DFT results

| Compound | Symmetry | Method | E_mix (ref. YInSi₂O₇ and YInGe₂O₇, both C2) [meV/atom] |
|---|---|---|---|
| triclinic YInSiGeO₇ | P1, no. 1 | PBE | 6.279 |